First-principles data

monoclinic Ga3GdO6 [#8] by PBEsol => crystal density 6.345 g/cm3, avg. NN distance rNN 1.902 Å, a-axis lattice constant 12.63 Å, lattice constant b 3.232 Å, unit-cell edge length c 6.035 Å, angle β between the conventional lattice vectors a and c 100.7 °
monoclinic GaAl5Sb6 [#6], [010], [100] shear strain component = +3.38% by HSE06@PBE => calculated band gap Eg 1.30 eV
cubic RuCoAl2 [#225] by MACE-MPA-0 (machine-learned potential) => bulk modulus K 203 GPa
orthorhombic Sc5InN6 [#65] by LDA (remark: doubtful: the gap is so narrow that the bands may be inverted) => effective mass of electrons 0.26 mₑ
MnFeBr4, nanosheet, uniaxial strain of +2% in the sheet plane, transverse to the shortest primitive vector by r2SCAN (remark: doubtful: it includes the strain energy of another functional's geometry) => strain energy -27.73 meV atom⁻¹
monoclinic AgAlSSe [#9], under biaxial strain of +0.75% in the (010) plane by PBEsol+D3(BJ) => harmonic average of the effective mass of holes over crystal directions 0.497 mₑ
B20 CoSi [#198] by rSCAN => mean atomic volume 10.6 Å³/atom
monoclinic Ag7CuNi4Sn4 [#6] by r2SCAN => density of states N(E) averaged over approximately EF ± 0.4 eV 0.415 states/eV per atom